DFT results

Compound, System, Functional, Remark, Si-H bond length in the transition state (breaking bond) [Å], "ν_imag of the transition state (magnitude, slab frozen) [cm^-1]", net Bader charge of the adsorbate at the transition state [e], Zero-point energy contribution to the forward activation barrier [eV]
decomposition of SiH3N(CH3)2* to SiH2N(CH3)2* + H* over silicon-terminated Mo3Si(110) with preadsorbed fluorine (14.8 atoms/nm²), surface cell area 1.35 nm², rev-vdW-DF2, "the surface itself rearranges; counts from the reactant's rearranged layer; the top may be too high, as its layer is in a higher form than the reactant's; may include a further rebuilding of the surface; the saddle is mainly another motion than the bond's breaking", 2.75, 34, -0.03, -0.01
reaction Si3H8* → SiH3SiH2SiH2* + H* on Si-terminated tetragonal MoSi2(112) precovered with 4.0 PF3 per nm², surface cell area 1.24 nm², rev-vdW-DF2, "the layer has a lower arrangement that the search missed; the surface itself rearranges; counts from the reactant's rearranged layer; the top may be too high, as its layer is in a higher form than the reactant's; the search may have missed a lower arrangement of the layer", 1.63, 78, -0.03, -0.05